## F₈Ge₂Zr (C2/m, #12)
rev-vdW-DF2 results
remark: doubtful
mean electron mass: 1.34 m_e

## BaO₉Sr₂Ti₃ (P3̄m1, #164), +1.6% uniaxial deformation along [112̄0]
mBJ results
remark: doubtful: the result may have an error that comes from the set-up or the analysis
mean electron mass: 0.79 m_e